First-principles data

CH<sub>3</sub>CO* on Ir(211) was studied in RPBE//rev-vdW-DF2 (remark: the same calculation in rev-vdW-DF2 missed its lab check), where its formation energy relative to CH<sub>4</sub>(g), H<sub>2</sub>O(g) and H<sub>2</sub>(g) equals 1.63 eV.
monoclinic ZrO<sub>2</sub>, space group P21/c, doped with aluminum (6.25% of cation sites) and containing 1.56% compensating oxygen vacancies (in-plane lattice fixed to the polar phase's (001) plane at +3% biaxial strain, most stable orientation of this phase, one Zr<sub>30</sub>Al<sub>2</sub>O<sub>63</sub> special quasirandom structure) was studied in r²SCAN+rVV10, where its effective coordination number of Al equals 5.0, its mean interatomic distance from Al to its bonded neighbors equals 1.915 Å, its effective coordination number of Zr equals 6.4, its mean interatomic distance from Zr to its bonded neighbors equals 2.136 Å, its effective coordination number of O equals 3.3 and its mean interatomic distance from O to its bonded neighbors equals 2.122 Å.
Ethanol adsorbed on hydroxylated monoclinic ZrO2(-111), with 4.5 bridging OH per nm² (1.33 nm² cell) was studied in optB88-vdW//r²SCAN+rVV10 (remark: not checked against measurements; includes a rearrangement of the surface), where its energy of molecular adsorption, with negative values meaning bound equals -1.33 eV.
A Zn atom (bonded to 4 O; 3.59 Å from the defect) at an O vacancy holding one H (charge -1; as H on metal; the missing O was bonded to 4 Zn; nearest metals Zn at 1.8 Å, Zn at 1.9 Å, Zn at 2.2 Å, Zn at 2.8 Å and Zn at 3.4 Å) in amorphous In-Zn oxide (In:Zn = 1:5) was studied in r2SCAN (remark: not checked against measurements; a learned potential made the glass; it may ionize in a larger cell; metals trap two of the electrons, and in HSE06 such forms are almost never as stable as charge +1; without the cell's charged background, about 0.2 eV higher per unit of positive charge; with the core hole its sign may differ), where its initial-state zinc 1s core-electron binding energy minus its mean value in the film without defects equals -0.14 eV and its initial-state Zn 1s core-level binding energy shift relative to the same atom in the defect-free structure equals -0.12 eV.
In-doped Ge (Fd-3m, 2.0×10²⁰ cm⁻³, 0.463 at.% substitutional In) (neutral dopants arranged periodically, fixed undoped r2SCAN cell, without spin-orbit interaction, E<sub>c</sub> evaluated at L) was studied in TASK on r²SCAN geometries (remark: the same calculation in HSE06 missed its lab check; the band edge that is followed isn't the host's outermost in this method), where its calculated shift in band-gap energy when the undoped host is given as many holes, balanced by a uniform negative background charge equals 0.002 eV.
a pair of neutral Sr and Sb atoms in vacuum (vs. E<sub>cm</sub>, classical scattering on the repulsive part of V(r), lowest state found) was studied in scalar-relativistic r²SCAN (remark: not checked against measurements), where its transport cross-section σ<sub>tr</sub> at E = 100 eV equals 5.56 Å², its transport cross-section σ<sub>tr</sub> at E = 300 eV equals 3.39 Å², its transport cross-section σ<sub>tr</sub> at E = 1000 eV equals 1.85 Å² and its transport cross-section σ<sub>tr</sub> at E = 3000 eV equals 0.978 Å².
The mean line of the regular O atoms inside the amorphous Al2O3 in a stack of (100)-oriented orthorhombic HfO<sub>2</sub> on amorphous Al<sub>2</sub>O<sub>3</sub> was studied in PBEsol ΔSCF on HSE06 geometries (remark: one small model of the interface; the band offset between the layers probably has the wrong sign), where its O 1s core-level shift relative to the mean binding energy inside orthorhombic HfO<sub>2</sub> equals 0.74 eV.
N2O adsorbed on Ru(0001) precovered with 1.3 dmpd per nm² (1.59 nm² cell, dmpd: 2,4-dimethylpentadienyl) was studied in r²SCAN+rVV10//rev-vdW-DF2 (remark: the same calculation in rev-vdW-DF2 missed its lab check on clean surfaces), where its binding energy to the surface (negative if bound) equals -1.66 eV.
Within HSE06 (partly with r²SCAN force constants) + T-matrix and Boltzmann transport, Mn<sub>Mg</sub> in Mg1 O1 (defect conc. 1E20/cm3, q = +2, 3 unpaired e⁻, excl. free-carrier scattering) (remark: the same calculation in r2SCAN missed its lab check on dopants that give free carriers; the defect's scattering is probably a little low; leaves out scattering by the defect's spin or reorientation) is found to have a phonon thermal conductivity degradation (T = 300 K) of 17 % and a Δ(1/κ) at 300 K of 3.7 m K/kW.
a freestanding HfO<sub>2</sub> membrane with (100) faces and 6 cation layers, derived from the polar oIII polymorph (Pca2_1) (polar c direction, relaxed lateral lattice parameters, as-cut area basis, both faces bare) was studied in r²SCAN+rVV10 (remark: not checked against measurements; the film left that phase as it relaxed, and what it became depends on the search), where its average surface M–O_2c bond length equals 1.97 Å, its average Bader charge of surface O_2c equals -1.24 e, its average surface M–O_4c bond length equals 2.20 Å and its average Bader charge of surface O_4c equals -1.36 e.
non-polar orthorhombic (Pbcn) Hf0.5Zr0.5O2 with Al on 12.5% of the cation sites and F on 6.25% of the anion sites (stress-free, one quasi-random Hf14Zr14Al4O60F4 cell) was studied in r²SCAN+rVV10 (remark: not checked against measurements; a more distorted form of the stress-free polar phase is lower), where its energy referenced to the polar Pca21 structure equals -8.8 meV per formula unit.
Within LDA, P42/nmc tetragonal Hf<sub>0.5</sub>Zr<sub>0.5</sub>O<sub>2</sub> containing 3.12% lutetium and 3.12% tantalum on the metal sites (cell and ions relaxed to zero stress, single Hf<sub>15</sub>Zr<sub>15</sub>LuTaO<sub>64</sub> SQS cell) (remark: not checked against measurements) is found to have a minimum pseudocubic lattice parameter of 5.018 Å, a second-longest pseudocubic lattice parameter of 5.021 Å and a length of the longest pseudocubic cell edge of 5.110 Å.
A C atom (bonded to 3 H and C; C-C 1.50 Å; one of 2 alike) of gaseous (2,4-dimethylpentadienyl)(ethylcyclopentadienyl)ruthenium (Ru(EtCp)(dmpd)) (isolated molecule) was studied in r²SCAN on r²SCAN+rVV10 geometries, where its atoms-in-molecules (AIM) charge on C in the ground state equals 0.14 e and its Q<sub>Bader</sub> of C (final state, incl. core-hole charge) equals -1.10 e.
An isolated 2.33 nm thick (110) slab of Al1 Ir1 (space group Pm-3m, No. 221) (11-monolayer film, J ∥ [001], 300 K) was studied in PBEsol on rescaled r²SCAN geometries (remark: not checked against measurements), where its ballistic conductance normalised to width equals 13.7 G₀/nm, its ballistic electrical conductance divided by cross-section area equals 0.457 ×10¹⁵ S/m², its ballistic conductance per unit area normalised by its bulk value equals 1.34 and its σ/σ<sub>bulk</sub> (same constant τ) equals 1.07.
Within ωB97M-V//ωB97X-D3(BJ), the gas-phase dissociative electron attachment e⁻ + CH2Ph → Ph + CH2⁻ (parent molecule: benzyl radical) (remark: not checked against measurements) is found to have a thermochemical reaction threshold ΔE(0 K) of 4.65 eV.
a pair of neutral Ge and Pb atoms in vacuum (lowest electronic state found, positive when Pb carries the partial positive charge) was studied in scalar-relativistic r²SCAN, where its dipole moment at R = 1.4 Å equals 0.67 D, its dipole moment at R = 1.5 Å equals 0.74 D, its dipole moment at R = 1.6 Å equals 0.79 D, its dipole moment at R = 1.8 Å equals 0.88 D, its dipole moment at R = 2 Å equals 0.75 D and its dipole moment at R = 2.2 Å equals 0.92 D.
Ta(NH)I<sub>4</sub>(ads) → TaI<sub>4</sub>(ads) + NH(ads) on ε-TaN(10-11) (N termination) was studied in optB88-vdW//rev-vdW-DF2 (remark: the same calculation in rev-vdW-DF2 missed its lab check), where its intrinsic activation energy of the surface step, from the adsorbed reactant equals 1.14 eV.
Within RPBE, Ge<sub>Zr</sub> in rock-salt ZrN (space group Fm-3m, No. 225) (remark: not checked against measurements) is found to have an Ω<sub>rel</sub> of 1.9 Å³, a slope of the defect formation energy versus biaxial strain in the (001) plane (tensile positive) of -45 meV/% and a strain derivative of the defect formation energy under uniaxial tension along [100] of -18 meV/%.
Within PBE0-D3(BJ), the gas-phase reaction Y(OiPr)3 → YH(OiPr)2 + Me2CO (remark: not checked against measurements) is found to have an enthalpy change of the reaction at 298 K of 230.9 kJ/mol and an entropy of reaction at 298 K and 1 bar of 174 J/(mol K).
Within rev-vdW-DF2, a 3-layer stack of InSe in AbbA CaaC AccA stacking (stacking written from the bottom layer up, anion sites capitalized) (remark: not checked against measurements) is found to have a fixed lattice constant (a = a<sub>monolayer</sub>) of 4.035 Å, a layer-layer binding energy per vdW interface of 15.68 meV/Å^2, an electrostatic potential step Δφ across the slab (vacuum above minus below) of 7.1 mV and a 2D sheet polarization normal to the plane (positive toward the top) of 0.063 pC/m.
Within HSE06, self-trapped holes (a peroxide at charge +2) in amorphous InGaZnO4 (on atoms within a few Å of an O site at the top of the valence band, originally bonded to Ga at 1.87 Å, Zn at 1.94 Å, Zn at 2.07 Å) (remark: a learned potential made the glass; not checked against measurements, and a related check on crystals missed; a single hole may be bound too weakly; one site in one model) is found to have a transition level ε(+2/+1) measured down from the CBM of 0.94 eV, a transition level ε(+1/0) measured down from the CBM of 2.10 eV, a transition level ε(+2/+1) measured from the VBM of 1.54 eV and a transition level ε(+1/0) measured from the VBM of 0.38 eV.
Within HSE06 on r²SCAN geometries, an O atom (bonded to 4 In; 3.46 Å from the defect) at interstitial H (charge -1; as a hydroxyl; nearest metals Ga at 2.5 Å, Ga at 2.5 Å, In at 2.5 Å, In at 2.6 Å and In at 2.7 Å) in amorphous ternary oxide containing indium and gallium in a mole ratio of 3 to 1 (remark: such values missed their lab check; a learned potential made the glass; metals trap two of the electrons, and in HSE06 such forms are almost never as stable as charge +1) is found to have a ¹⁷O QCC (C_Q) of 5.14 MHz.
Within r²SCAN + dilute-defect thermodynamics, Al3 Ti1 (space group I4/mmm, No. 139) (D0_22 structure, 0.2 at.% excess Ti) (remark: this method missed its lab check on diffusion in compounds) is found to have an effective activation energy of Al vacancy diffusion along the c axis at 300 °C (formation + migration) of 3.38 eV, an effective activation energy for diffusion along c via the Al antisite-vacancy pair at 300 °C (formation + migration) of 9.48 eV, an effective activation energy of Al interstitial diffusion along the c axis at 300 °C (formation + migration) of 4.22 eV and an effective activation energy of Ti interstitial diffusion along the c axis at 300 °C (formation + migration) of 4.63 eV.
the gas-phase dissociative ionization e⁻ + IrCp(CO)(CNMe) → IrCp(CNMe) + CO⁺ + 2 e⁻ (CNMe: methyl isocyanide) was studied in PBE0-D3(BJ)//ωB97X-D3(BJ) (remark: not checked against measurements; a ground state's spin is unsure), where its thermochemical reaction threshold ΔE(0 K) equals 17.11 eV.
Within ωB97M-V//r²SCAN+rVV10, the reaction pyridine → C5H5N(H)* (in which the surface's O-H bond parts, with what it took from the surface in brackets) on a-WO<sub>3</sub> surface (4.1 OH nm⁻²) representing the native oxide of tungsten (supercell area of 1.46 nm²) (remark: not checked against measurements; one patch of a glass that a learned potential made) is found to have a reaction energy before product desorption, relative to the separated reactants of -1.41 eV.
hexagonal wurtzite GaN having Be on 18.8% of its cation sites and compensating vacancies on 6.25% of its N sites (fully relaxed, one Ga<sub>39</sub>Be<sub>9</sub>N<sub>45</sub> SQS, lowest unconstrained polarization switching pathway found for 48 f.u.) was studied in r2SCAN (remark: not checked against measurements), where its polarization switching barrier equals 95.7 meV per formula unit.
Within PBE0-D3(BJ)//ωB97X-D3(BJ), the gas-phase dissociative ionization e⁻ + SiH3CH2SiH2Me → SiH3CH2SiHCH3 + H⁺ + 2 e⁻ (parent molecule: 1,3-disilabutane) (remark: not checked against measurements) is found to have a thermochemical reaction threshold ΔE(0 K) of 17.36 eV.
the gas-phase dissociative electron attachment e⁻ + GeMe3(OH) → GeMe3 + OH⁻ was studied in PBE0-D3(BJ)//ωB97X-D3(BJ) (remark: not checked against measurements), where its thermochemical reaction threshold ΔE(0 K) equals 2.82 eV.
30° Shockley partial dislocation with an H interstitial in Ge (space group Fd-3m, No. 227) (Burgers vector 1/6⟨112⟩, line along ⟨110⟩, glide plane (111), core structure: glide set, with its core atoms paired along the line, one defect per 16.1 Å of line) was studied in r2SCAN, where its nearest-neighbor distance of H at the dislocation core, charge state -1 equals 1.56 Å, its Löwdin atomic charge of H at the dislocation core (defect charge state -1) equals -0.08 e, its lowest-energy site to core center distance (q = -1) equals 1.0 Å and its excess Voronoi volume of its most stable site in the clean dislocation core, for charge state -1 equals 3.9 %.
Within harmonic transition-state theory on optB88-vdW//rev-vdW-DF2, the reaction SiCl* → Cl* + Si* on Co(0001) (remark: the same calculation in rev-vdW-DF2 missed its lab check on barriers) is found to have a log10 k<sub>fwd</sub> (s⁻¹) at 200 °C of 7.7, a log10 k<sub>fwd</sub> (s⁻¹) at 300 °C of 8.5, a log10 k<sub>fwd</sub> (s⁻¹) at 400 °C of 9.1 and a log₁₀(k_−1/s⁻¹), reverse step, per site with θ = 1 for each reacting adsorbate, T = 300 °C of 8.2.
The V<sub>As</sub>–V<sub>Al</sub> center in Al1 As1 (ground-state structure at each charge state q) was studied in DD-r²SCAN (remark: not checked against measurements), where its transition level ε(+1/0) measured from the VBM equals 0.69 eV, its pressure coefficient of ε(+1/0) − E<sub>V</sub> equals -18 meV/GPa and its linear pressure coefficient of E<sub>CBM</sub> − ε(+1/0) equals 0 meV/GPa.
sulfur grain boundary diffusion in fcc silver at the Σ9 (221)[1-10] symmetric tilt GB was studied in PBEsol (remark: the same calculation in r2SCAN missed its lab check), where its substitutional S energy relative to the most stable S site there equals 0.00 eV, its energy of the S–vacancy complex on Ag sites above the most stable S configuration there equals 0.34 eV and its ΔE of the S interstitial or interstitialcy vs. the most stable S configuration there equals 0.17 eV.